Simulation summary

According to Boltzmann equation in the hybrid HSE06+D3, Mg2In2SeS4 in P-3m1, no. 164 (temperature: 300) has a mean lattice thermal conductivity at 300 K by the Boltzmann equation in HSE06 of 7.63 W/(m K), a lattice thermal conductivity in its worst direction at 300 K by the Boltzmann equation in HSE06 of 2.20 W/(m K), a ratio of the best direction's lattice thermal conductivity to the worst's at 300 K by the Boltzmann equation in HSE06 of 4.69, a mean width of the phonons, as a share of their frequency, at 300 K by the Boltzmann equation in HSE06 of 2.01 % and a share of the lattice thermal conductivity that is tunnelling between modes at 300 K by the Boltzmann equation in HSE06 of 2.24 %.
At the Boltzmann equation in the hybrid HSE06 level, stannite CuZn2InS4 in I-42m (temperature: 300) shows a mean lattice thermal conductivity at 300 K by the Boltzmann equation in HSE06 of 13.52 W/(m K), a lattice thermal conductivity in its worst direction at 300 K by the Boltzmann equation in HSE06 of 13.46 W/(m K), a ratio of the best direction's lattice thermal conductivity to the worst's at 300 K by the Boltzmann equation in HSE06 of 1.01, a mean width of the phonons, as a share of their frequency, at 300 K by the Boltzmann equation in HSE06 of 1.94 % and a share of the lattice thermal conductivity that is tunnelling between modes at 300 K by the Boltzmann equation in HSE06 of 1.06 %.
According to Boltzmann equation in the hybrid HSE06, Mg2HgCdSe4 in I-42m, no. 121 (temperature: 300) has a mean lattice thermal conductivity at 300 K by the Boltzmann equation in HSE06 of 2.84 W/(m K), a lattice thermal conductivity in its worst direction at 300 K by the Boltzmann equation in HSE06 of 2.06 W/(m K), a ratio of the best direction's lattice thermal conductivity to the worst's at 300 K by the Boltzmann equation in HSE06 of 1.57, a mean width of the phonons, as a share of their frequency, at 300 K by the Boltzmann equation in HSE06 of 1.89 % and a share of the lattice thermal conductivity that is tunnelling between modes at 300 K by the Boltzmann equation in HSE06 of 3.24 %.
According to Boltzmann equation in the hybrid HSE06, sulvanite (Cu3VS4) (temperature: 300) has a mean lattice thermal conductivity at 300 K by the Boltzmann equation in HSE06 of 7.73 W/(m K), a lattice thermal conductivity in its worst direction at 300 K by the Boltzmann equation in HSE06 of 7.73 W/(m K), a ratio of the best direction's lattice thermal conductivity to the worst's at 300 K by the Boltzmann equation in HSE06 of 1.00, a mean width of the phonons, as a share of their frequency, at 300 K by the Boltzmann equation in HSE06 of 2.30 % and a share of the lattice thermal conductivity that is tunnelling between modes at 300 K by the Boltzmann equation in HSE06 of 1.44 %.
At the Boltzmann equation in the hybrid HSE06 level, Y2CrSbO7 in Imma, no. 74 (temperature: 300) (remark: without scattering by spins) shows a mean lattice thermal conductivity at 300 K by the Boltzmann equation in HSE06 of 3.16 W/(m K), a lattice thermal conductivity in its worst direction at 300 K by the Boltzmann equation in HSE06 of 2.73 W/(m K) and a ratio of the best direction's lattice thermal conductivity to the worst's at 300 K by the Boltzmann equation in HSE06 of 1.32.
At the Boltzmann equation in the hybrid HSE06 level, Li8TiO6 in P6_3cm, no. 185 (temperature: 300) shows a mean lattice thermal conductivity at 300 K by the Boltzmann equation in HSE06 of 5.92 W/(m K), a lattice thermal conductivity in its worst direction at 300 K by the Boltzmann equation in HSE06 of 5.83 W/(m K), a ratio of the best direction's lattice thermal conductivity to the worst's at 300 K by the Boltzmann equation in HSE06 of 1.02, a mean width of the phonons, as a share of their frequency, at 300 K by the Boltzmann equation in HSE06 of 3.24 % and a share of the lattice thermal conductivity that is tunnelling between modes at 300 K by the Boltzmann equation in HSE06 of 13.83 %.
According to Boltzmann equation in the hybrid HSE06, Y2HgO4 in P-3m1, no. 164 (temperature: 300) has a mean lattice thermal conductivity at 300 K by the Boltzmann equation in HSE06 of 5.76 W/(m K), a lattice thermal conductivity in its worst direction at 300 K by the Boltzmann equation in HSE06 of 5.64 W/(m K), a ratio of the best direction's lattice thermal conductivity to the worst's at 300 K by the Boltzmann equation in HSE06 of 1.06, a mean width of the phonons, as a share of their frequency, at 300 K by the Boltzmann equation in HSE06 of 2.42 % and a share of the lattice thermal conductivity that is tunnelling between modes at 300 K by the Boltzmann equation in HSE06 of 2.97 %.
At the Boltzmann equation in the hybrid HSE06 level, monoclinic Sr2SiO4 (temperature: 300) shows a mean lattice thermal conductivity at 300 K by the Boltzmann equation in HSE06 of 1.67 W/(m K), a lattice thermal conductivity in its worst direction at 300 K by the Boltzmann equation in HSE06 of 1.41 W/(m K), a ratio of the best direction's lattice thermal conductivity to the worst's at 300 K by the Boltzmann equation in HSE06 of 1.46, a mean width of the phonons, as a share of their frequency, at 300 K by the Boltzmann equation in HSE06 of 3.53 % and a share of the lattice thermal conductivity that is tunnelling between modes at 300 K by the Boltzmann equation in HSE06 of 25.93 %.
At the Boltzmann equation in the hybrid HSE06 level, TiSn2O4 in P42/mbc (temperature: 300) shows a mean lattice thermal conductivity at 300 K by the Boltzmann equation in HSE06 of 2.46 W/(m K), a lattice thermal conductivity in its worst direction at 300 K by the Boltzmann equation in HSE06 of 1.42 W/(m K), a ratio of the best direction's lattice thermal conductivity to the worst's at 300 K by the Boltzmann equation in HSE06 of 3.20, a mean width of the phonons, as a share of their frequency, at 300 K by the Boltzmann equation in HSE06 of 7.90 % and a share of the lattice thermal conductivity that is tunnelling between modes at 300 K by the Boltzmann equation in HSE06 of 24.00 %.
At the Boltzmann equation in the hybrid HSE06 level, PbBAsO5 in P3_1, no. 144 (temperature: 300) shows a mean lattice thermal conductivity at 300 K by the Boltzmann equation in HSE06 of 1.15 W/(m K), a lattice thermal conductivity in its worst direction at 300 K by the Boltzmann equation in HSE06 of 0.61 W/(m K), a ratio of the best direction's lattice thermal conductivity to the worst's at 300 K by the Boltzmann equation in HSE06 of 3.64, a mean width of the phonons, as a share of their frequency, at 300 K by the Boltzmann equation in HSE06 of 5.81 % and a share of the lattice thermal conductivity that is tunnelling between modes at 300 K by the Boltzmann equation in HSE06 of 39.04 %.
According to Boltzmann equation in the hybrid HSE06, CuHgMn2O6 in C2/m, no. 12 (temperature: 300) (remark: without scattering by spins) has a mean lattice thermal conductivity at 300 K by the Boltzmann equation in HSE06 of 26.73 W/(m K), a lattice thermal conductivity in its worst direction at 300 K by the Boltzmann equation in HSE06 of 7.78 W/(m K) and a ratio of the best direction's lattice thermal conductivity to the worst's at 300 K by the Boltzmann equation in HSE06 of 6.17.
According to Boltzmann equation in the hybrid HSE06, CdGaSbTe in R3m, no. 160 (temperature: 300) has a mean lattice thermal conductivity at 300 K by the Boltzmann equation in HSE06 of 8.01 W/(m K), a lattice thermal conductivity in its worst direction at 300 K by the Boltzmann equation in HSE06 of 6.88 W/(m K), a ratio of the best direction's lattice thermal conductivity to the worst's at 300 K by the Boltzmann equation in HSE06 of 1.25, a mean width of the phonons, as a share of their frequency, at 300 K by the Boltzmann equation in HSE06 of 0.98 % and a share of the lattice thermal conductivity that is tunnelling between modes at 300 K by the Boltzmann equation in HSE06 of 0.50 %.